DFT results

## MnTiSnO6 in P42nm
r2SCAN+U results
DOS effective mass m_d* of the conduction band: 1.2 m0
electron effective density of states (Nc) at room temperature: 3.4e+19 per cm³
separation between the lowest conduction band and the next one of the same spin: 0.13 eV
hole eff. mass: 1.7 m0
hole DOS effective mass: 1.7 m0
VB effective density of states at room temperature: 5.4e+19 per cm³

## SrCrF4 in I4/mcm
r2SCAN+U results
DOS effective mass m_d* of the conduction band: 1.2 m0
electron effective density of states (Nc) at room temperature: 3.3e+19 per cm³
separation between the lowest conduction band and the next one of the same spin: 0.23 eV
opposite-spin CB edge relative to the overall CB minimum: 0.05 eV
hole eff. mass: 29 m0
hole DOS effective mass: 17 m0